Computed values

| Crystal | Symmetry | System | Method | Remark | Substitution energy [eV] |
|---|---|---|---|---|---|
| TiWPt2Al4 intermetallic | #25 | substitutional Pb on the Al site (site 2 of 4), 1 of 16 replaced | DFT (PBEsol) | - | 2.46 |
| chalcopyrite MgSiP2 | - | substitutional Nb on the Si site, 1 of 10 replaced | r2SCAN meta-GGA | - | 0.77 |
| LuIr3B2 (lutetium iridium boride) | #191 | substitutional Sc on the Lu site, 1 of 6 replaced | r2SCAN meta-GGA | - | 0.29 |
| Hf2TiC3 | P-3m1 | Si substituting for C (site 3 of 4), 1 in 24 | HSE06 hybrid DFT | - | 3.75 |
| ordered In0.75Ga0.25Bi | #215 | substitutional Ge on the Ga site, 1 of 4 replaced | DFT (PBEsol) | - | 0.26 |
| Th3Sb4 (thorium antimonide) | #220 | substitutional S on the Sb site, 1 of 16 replaced | HSE06 hybrid DFT | doubtful: it includes the strain energy of another functional's geometry | -0.85 |
| Zr2InSn intermetallic | #123 | substitutional Pb on the In site, 1 of 8 replaced | DFT-LDA | doubtful: it includes the strain energy of another functional's geometry | 0.54 |
| L12 NbRu3 | #221 | substitutional La on the Nb site, 1 of 8 replaced | optB88-vdW | doubtful: it includes the strain energy of another functional's geometry | 2.22 |
| La2Au4ZnGa3 intermetallic | #115 | substitutional Li on the Ga site (5-fold site), 1 of 12 replaced | DFT (PBEsol) | doubtful | 0.58 |
| YLuO3 (yttrium lutetium oxide) | #8 | substitutional Ti on the Lu site (site 2 of 3), 1 of 6 replaced | HSE06 hybrid DFT | - | 2.05 |
| La2IrGe3 (lanthanum iridium germanide) | #191 | substitutional Ru on the Ir site, 1 of 4 replaced | DFT (PBEsol) | - | 0.79 |
| Ca2CuO3 (calcium copper oxide) | #71 | substitutional La on the Ca site, 1 of 10 replaced | BEEF-vdW | doubtful: it includes the strain energy of another functional's geometry | -1.34 |
| MgZn2Te3 (magnesium zinc telluride) | #9 | substitutional Se on the Te site (site 3 of 3), 1 of 18 replaced | DFT (PBEsol) | - | -0.47 |
| ScIn2AlO6 (scandium indium aluminum oxide) | #12 | substitutional N on the O site (3-fold site), 1 of 24 replaced | MACE-MPA-0 (machine-learned potential) | - | 4.60 |
| Fe3B4 | Immm | S substituting for B (9-fold site), 1 in 20 | r2SCAN+rVV10 | doubtful: it includes the strain energy of another functional's geometry | 3.02 |
| Cr3Si-type V3Pt | - | substitutional Pb on the Pt site, 1 of 8 replaced | BEEF-vdW | doubtful: it includes the strain energy of another functional's geometry | 2.90 |
| Sn6GeSi5 | #6 | substitutional Al on the Sn site (site 3 of 6), 1 of 12 replaced | DFT-LDA | - | 0.21 |
| BaLaNi2As2 (barium lanthanum nickel arsenide) | #164 | substitutional Sn on the As site, 1 of 8 replaced | HSE06 hybrid DFT | doubtful: it includes the strain energy of another functional's geometry | 1.79 |
| VPt2Se4Te2 | #12 | substitutional Bi on the Te site, 1 of 6 replaced | SevenNet-l3i5 (machine-learned potential) | doubtful: it includes the strain energy of another functional's geometry | 0.19 |
| NiV2S4 (nickel vanadium sulfide) | #2 | substitutional Cd on the vanadium site, 1 of 10 replaced | r2SCAN-L | doubtful: it includes the strain energy of another functional's geometry | 3.01 |
| SrAgO2 (strontium silver oxide) | #123 | substitutional S on the O site, 1 of 16 replaced | TM | doubtful: it includes the strain energy of another functional's geometry | 2.07 |
| BaLaAuTe3 | Cmcm | Mn substituting for Au, 1 in 6 | r2SCAN+rVV10 | doubtful: it includes the strain energy of another functional's geometry | 0.09 |
| Ni2SiO4 spinel | - | substitutional Pt on the Ni site, 1 of 8 replaced | DFT (PBEsol) | - | 3.24 |
| V2CrGaO6 (vanadium chromium gallium oxide) | #146 | substitutional Pb on the vanadium site (site 1 of 2), 1 of 8 replaced | r2SCAN meta-GGA | - | 5.24 |
| Zr3TiVGe3 | P-31m | Sb substituting for Ge, 1 in 12 | MS-PBEl | doubtful: it includes the strain energy of another functional's geometry | 0.57 |
| Pt5SSe5Te4 | P3m1 | P substituting for Se (site 2 of 5), 1 in 15 | HSE06+D3(BJ) | - | 0.21 |
| ZrIr2Zn intermetallic | #225 | substitutional Ru on the Ir site, 1 of 16 replaced | DFT (PBEsol) | - | 0.36 |
| Mg3Ag2Al7 | R-3m | Si substituting for Al (7-fold site), 1 in 28 | DFT (PBEsol) | - | 0.17 |
| Fe5Co2Ni intermetallic | #160 | substitutional Ag on the Fe site (site 2 of 5), 1 of 20 replaced | DFT (PBEsol) | - | 0.98 |
| CaTiSb2 (calcium titanium antimonide) | #160 | substitutional Lu on the Ca site, 1 of 7 replaced | vdW-DF2 | doubtful: it includes the strain energy of another functional's geometry | 0.67 |
| GeSi3C3Sn | #6 | substitutional As on the Sn site, 1 of 4 replaced | PET-OMat-S (machine-learned potential) | - | 0.91 |
| Ni3Ge2 (nickel germanide) | #13 | substitutional Ga on the Ge site (6-fold site), 1 of 12 replaced | r2SCAN meta-GGA | - | -0.38 |